Computed values

Compound; Space group; Case; Functional; Remark; Result
In2Ga5PSb6; R3m; at 0.5 GPa; optPBE-vdW; -; volume 30.5 Å³ per atom
Br5N2P; P1; -; r2SCAN+D4; -; calculated smallest direct gap 2.178 eV
Pb2S2Sb2Te3; Cm; -; MACE-MPA-0 (machine-learned potential); -; lowest optical phonon at the zone centre (negative if imaginary) -117.1 cm⁻¹
C3OZr4; R-3m; -; PBEsol; -; volume 12.6 Å³ per atom
Br6CrCs2; Fm-3m; +1% uniaxial strain along [110]; HSE06; -; net magnetic moment 0.22 μB per atom
C34H44; P-1; at 3 GPa; GW (G₀W₀@r2SCAN); -; calculated band gap 2.89 eV
Hg2P4SiSn; Fmm2; -; HSE06; doubtful: it includes the strain energy of another functional's geometry; energy relative to the I-4 order 47.46 meV/atom
Lu2S2Te; Immm; -; HSE06; -; calculated smallest direct gap 2.957 eV
Co3ORh; Pm-3m; -; PBEsol; -; bulk modulus 226 GPa
Cu2Fe3Pt3; Cmmm; -; PET-OMat-S (machine-learned potential); -; bulk modulus 176 GPa
cubic potassium manganese chloride; -; at 4 GPa; r2SCAN; doubtful; mean electron effective mass 4.88 electron masses
IrNTe; P2_1/c; -; PET-MAD-S 1.6 (machine-learned potential); -; formation energy 0.33 eV per atom
Cr3Ir; Pm-3n; -; PBEsol; -; formation energy -0.06 eV per atom
InO3Si; P-31m; -1% uniaxial strain along [1-100]; PBEsol; -; "hole mass (harmonic mean over directions) 0.967 m_e; energy relative to the unstrained cell 0.840 meV/atom; uniaxial stress, positive in tension -1.843 GPa"
Y3IrAl3SnGe; P-6; +1.5% uniaxial strain along [11-20], other dimensions held; HSE06; -; "density of states within about 0.2 eV of the Fermi level 0.208 states/eV per atom; energy relative to the unstrained cell 2.169 meV/atom; uniaxial stress, positive in tension 2.216 GPa"
CuPdRh6; C2/m; +1.5% biaxial strain in the (001) plane, other dimensions held; HISS; -; calculated band gap 0.00 eV